[r²SCAN ΔSCF on r²SCAN+rVV10 geometries] bare MgO(100) surface, surface Mg atom (bonded to 5 O, and to N of the adsorbate; 0.2 Å above the adsorbate-free surface's top heavy atom; one of 3 alike) beside intact adsorbed Ti(NMe2)4, coverage 0.71 per nm² (remark: its lab check passed, but had no case like this; its calibration, in a metal, may not carry over): core-level Mg 2p3/2 binding energy (from the vacuum level of the adsorbate-free surface, calibrated to one measured line) = 53.51 eV